formula	symmetry	case	method	result	experiment
B2 AlNi	Pm-3m	+4.5% biaxial strain in the (111) plane, other dimensions held	EAM (force field)	lowest optical phonon at the zone centre (negative if imaginary) 264.1 cm⁻¹	-
smithsonite (zinc carbonate)	-	+0.8% biaxial strain in the (0001) plane	DFT-r2SCAN	lowest optical phonon at the zone centre (negative if imaginary) 150.6 cm⁻¹; mean electronic relative permittivity 3.240; long-wavelength refractive index (mean over directions) 1.800; birefringence (extraordinary less ordinary index) -0.232	unstrained ZnCO3 (R-3c): refractive index = 1.7; unstrained ZnCO3 (smithsonite, R-3c): size of the birefringence = 0.23 (at 589 nm)